{"formula": "3C-GaP", "case": "Ga-site Ge (GeGa), substituted fraction x = 1/16", "xc": "PBE", "unit-cell edge length a [Å]": 5.522, "mean dopant-site bond length (CN = 4) [Å]": 2.436, "relative change in mean atomic volume [%]": 0.964}